{"formula": "bare, unpassivated (100) TiN", "case": "surface Ti atom (bonded to 5 N, and to Cl of the adsorbate; 0.1 Å below the adsorbate-free surface's top heavy atom; one of 3 alike) beside reacted PCl3 (split into Cl2P (on Ti) and Cl (on Ti)), at a coverage of 0.86/nm²", "xc": "r²SCAN on r²SCAN+rVV10 geometries", "remark": "other products may be lower", "Bader charge of Ti (ground state) [e]": 1.87, "Bader charge of Ti (with the core hole, counting its charge) [e]": 1.49, "range of the initial-state Ti 2p3/2 shifts over the like atoms (highest less lowest) [eV]": 0.32}
{"formula": "monoclinic zirconia", "case": "complex of Ti substituting for Zr and a vacancy on the O sublattice (TiZr–VO), charge +2, on the O site with 3 Zr at 2.05 to 2.16 Å, atom: Ti with 6 O at 1.89 to 2.27 Å, part of the defect", "xc": "r2SCAN", "Bader charge of Ti (ground state) [e]": 2.27}
{"formula": "an extra Ti atom in amorphous ZrB2", "case": "relaxed from the largest voids, mean over sites", "xc": "r2SCAN", "remark": "a learned potential made the glass", "Bader charge of Ti (at the easiest hop's saddle) [e]": 1.04, "Bader volume of Ti (at the easiest hop's saddle) [Å³]": 10.9, "magnetic moment of Ti (at the easiest hop's saddle) [μB]": 0.1, "distance from Ti to its nearest atom (at the easiest hop's saddle) [Å]": 2.14}
{"formula": "bare C54-TiSi2(001)", "case": "surface Ti atom (bonded to 8 Si, and to O of the adsorbate; 0.1 Å above the adsorbate-free surface's top heavy atom; one of 2 alike) beside intact adsorbed Ti(OiPr)4, coverage 0.64 per nm²", "xc": "r²SCAN on r²SCAN+rVV10 geometries", "remark": "the thin slab distorts; the surface is metastable, as it has a lower form", "Bader charge of Ti (ground state) [e]": 1.44, "Bader charge of Ti (with the core hole, counting its charge) [e]": 1.03}
{"formula": "baddeleyite-type hafnium oxide", "case": "complex of Si substituting for Hf and Ti substituting for Hf (SiHf–TiHf), charge 0, atom: Ti with 6 O at 1.83 to 2.28 Å, part of the defect", "xc": "r2SCAN", "Bader charge of Ti (ground state) [e]": 2.29}